Within LDA, the (100) face of ordered Mg0.4Cd0.2Hg0.4S (I-4m2) (8.2 Å thin film) is found to have an average nearest-neighbor distance of 2.423 Å and a closest atom–atom distance of 2.357 Å.
BiSb3Se2Te4 (Cm) was studied in PBE+D3(BJ), where its volume equals 30.0 Å^3/atom.
Within HSE06@PBE, CaSO4 (calcium sulfate) (F-43m) is found to have a theoretical E_gap of 6.64 eV.
Within r²SCAN, a neutral H interstitial in Ta3TiSi8 (C222) (24-atom cell) is found to have a maximum host-atom displacement of 0.168 Å.
The (100) face of GeSiN2O (P2_1) (19.3 Å thin film) was studied in revPBE, where its theoretical E_gap equals 3.01 eV.
Ge2Sb2Te5 (Cm) was studied in GGA-PBEsol, where its closest atom–atom distance equals 2.755 Å.
Within GGA-PBEsol, the (10-10) surface of WN (P63mc) (7.5 Å film) is found to have a surface energy per unit area of 1.62 J/m2.
NaLiSn4As4 (P2/m) was studied in PET-MAD-S 1.6 (machine-learned potential), where its K0 equals 37 GPa.
Within r²SCAN, the (100) face of NiPtGe (Pmmn) (7.0 Å thin film) is found to have a DOS near EF (about ±0.2 eV) of 0.656 states/eV per atom.
Within HSE, a slab cut parallel to the (001) plane of PbTe (lead telluride) (thickness t ≈ 10 Å) is found to have a theoretical minimum direct energy gap of 1.224 eV.
BiSbSeTe2 (R3m) was studied in r2SCAN+D4, where its theoretical minimum direct energy gap equals 0.169 eV.
W3Ta (Fm-3m) was studied in PET-OMat-S (machine-learned potential), where its volume equals 16.6 Å^3/atom.
Within GGA-PBEsol, In2Cu3Pd3 (Pmm2) is found to have an enthalpy of formation of -0.29 eV/atom.
A tantalum-on-hafnium substitution (Ta_Hf) in FeB-type hafnium monosilicide (Pnma) (1 in every 16 substituted) was studied in r²SCAN, where its energy of substitution equals 0.84 eV.
Within GGA-PBEsol, the (111) face of Cd3Ca (Pm-3m) (13.2 Å thin film) is found to have an average nearest-neighbor distance of 3.127 Å, a film thickness (nucleus to nucleus) of 10.79 Å and a closest atom–atom distance of 3.040 Å.
Within GGA-PBEsol, the (010) face of orthorhombic palladium monosilicide (6.9 Å thin film) is found to have a surface energy per unit area of 1.62 J/m2.